harmonic transition-state theory on RPBE//rev-vdW-DF2 predicts that the elementary step Al(N(CH3)2)Br* → N(CH3)2* + AlBr* on Al3Ti(110) (Al termination) has a log10 of the forward rate coefficient in s⁻¹ at 200 °C of 3.9, a log10 of the forward rate coefficient in s⁻¹ at 300 °C of 5.5, a log10 of the forward rate coefficient in s⁻¹ at 400 °C of 6.7 and a log₁₀(k_−1/s⁻¹), reverse step, per site with θ = 1 for each reacting adsorbate, T = 300 °C of 8.4.
RPBE//r²SCAN+rVV10 gives the reaction H(g) → H(surface) on H adsorbed on clean Ir(111), coverage 11.8 nm⁻² (0.76 nm² slab cell) (remark: r2SCAN+rVV10 missed its lab check) a mean energy of reaction for building up this coverage from zero of -2.55 eV.
LAK on r²SCAN geometries predicts that an O atom (bonded to 1 In and 2 Ga; 2.92 Å from the defect) at an O vacancy holding one H (charge -1; as H on metal; the missing O was bonded to 1 In and 3 Ga; nearest metals In at 2.0 Å, Ga at 2.1 Å, Ga at 2.2 Å, Ga at 2.4 Å and Ga at 3.2 Å) in amorphous In-Ga mixed oxide with a molar In-to-Ga ratio of 1:2 (remark: such values missed their lab check; a learned potential made the glass; metals trap two of the electrons, and in HSE06 such forms are almost never as stable as charge +1) has a NQCC C_Q for ¹⁷O of 4.26 MHz.
CCSD(T)//PBE0-D3(BJ) gives the gas-phase reaction CH3OH → HCHO + H2 (remark: the same calculation in ωB97M-V missed its lab check on main-group barriers) a ΔH‡(298 K), single step of 377.9 kJ/mol.
DFT-r2SCAN gives the S_Al substitution at the CSL Σ5 (310)[001] symmetric tilt boundary in θ CuAl2 (substitutional at an Al site 1.3 Å from the GB plane, one solute per 0.91 nm²) (remark: not checked against measurements; the solute relaxes over 1 Å off that site) a segregation energy E_seg (zero: solute substituting in bulk CuAl2, negative: bound) of -0.06 eV.
r²SCAN+rVV10 predicts that the etch step (*N)2(*NH)HfF + H2O(g) → (*N)2HfF(OH)···*NH2 (H2O adding across the Hf-N back bond (to *NH); Hf in place of the reacting Si atom; the site also has a dative bond to *NH) on (0001) face of beta-Si3N4 carrying 6.0 NH2 and 6.0 NH groups per square nanometer (A_cell = 1.50 nm²) (remark: not checked against measurements) has an adsorption energy ΔE_ads of the unreacted species (more negative = more strongly bound) of -0.82 eV and an E_rxn (product minus isolated reactants) of -1.11 eV.
ωB97M-V//ωB97X-D3(BJ) gives the gas-phase bond fission of TiCl2I yielding TiClI + Cl (remark: not checked against measurements) a BDE(0 K) of 4.30 eV.
r²SCAN ΔSCF on r²SCAN+rVV10 geometries gives a surface O atom (bonded to Si, and to Hf of the adsorbate; 0.1 Å above the adsorbate-free surface's top heavy atom) beside reacted Hf(NEtMe)4 (turned into C12H34HfN4 (with H2 from the slab, on O)) on (101) face of alpha-cristobalite SiO2 carrying 4.9 hydroxyls per square nanometre as single silanols (0.61 nm⁻² coverage) (remark: its lab check passed, but had no case like this; other products may be lower) an E_B(O 1s) (adsorbate-free surface E_vac = 0, calibrated to one experimental line) of 536.96 eV, an O 1s chemical shift referenced to the substrate's own O 1s line of -1.01 eV, a ΔBE_initial(O 1s) vs. substrate peak of -0.23 eV and a final-state (screening) contribution to the O 1s binding energy shift from the substrate line of -0.78 eV.
LAK ΔSCF on r²SCAN geometries predicts that an O atom (neighbours Ga at 1.80 Å (which has 4 O), Zn at 1.95 Å (5 O), Ga at 2.10 Å (6 O); 2.88 Å from the defect) at interstitial H (charge -1; as H on metal; nearest metals In at 1.9 Å, In at 2.0 Å, Ga at 2.8 Å, Ga at 3.0 Å and In at 3.5 Å) in amorphous indium gallium zinc oxide with an atomic ratio of In:Ga:Zn = 3:2:1 (remark: not checked against measurements; a learned potential made the glass; the structure isn't a minimum in HSE06; usually not the lowest form at this charge; without the cell's charged background, about 0.2 eV higher per unit of positive charge) has a core-electron binding energy shift ΔCEBE of O 1s from the O mean in the defect-free film of 0.04 eV.
DFT-r2SCAN predicts that Sn-doped 3C-SiC (F-43m) with 3.12% of the Si sites substituted (1.5×10²¹ cm⁻³) (neutral dopants in a periodic supercell, undoped r2SCAN lattice parameters, without SOC) (remark: the same calculation in HSE06 missed its lab check) has a calculated change in the gap between the host-like VBM and CBM on doping of -0.003 eV.
r²SCAN+rVV10 predicts that the ligand transfer F* + Hhfac → hfac* + HF, which hands hfac to a top Hf atom (originally bonded to 6 F) on HfF4(100) (1.52 nm² slab cell) has a new oxygen–hafnium bond length in the product of 2.14 angstrom.
rev-vdW-DF2 + harmonic transition-state theory gives inward diffusion of C at the Pd(111) surface (1.7 C atoms/nm², from its most stable site on the surface to that up to 2.15 Å deep) a base-10 logarithm of the rate constant in s⁻¹ at 200 °C of 9.8, a base-10 logarithm of the rate constant in s⁻¹ at 300 °C of 10.4 and a base-10 logarithm of the rate constant in s⁻¹ at 400 °C of 10.7.